Task: estimate the Boltzmann equation in PET-OMat, on a structure that the potential relaxed and DFT didn't result for rhombohedral FeF3 [R-3c] (temperature: 300) (remark: without scattering by spins).
Answer: mean lattice thermal conductivity at 300 K by the Boltzmann equation in a learned potential 6.05 W/(m K), lattice thermal conductivity in its best direction at 300 K by the Boltzmann equation in a learned potential 7.59 W/(m K), lattice thermal conductivity in its worst direction at 300 K by the Boltzmann equation in a learned potential 5.28 W/(m K), ratio of the best direction's lattice thermal conductivity to the worst's at 300 K by the Boltzmann equation in a learned potential 1.44, mean lattice thermal conductivity with one isotope of each element at 300 K by the Boltzmann equation in a learned potential 6.06 W/(m K) and lattice thermal conductivity along a at 300 K by the Boltzmann equation in a learned potential 5.28 W/(m K)